Within rev-vdW-DF2, CCCHCC* → CCHCC* + C* on Ru(10-11) (remark: not checked against measurements) is found to have a reaction energy (each species adsorbed separately) of -0.69 eV.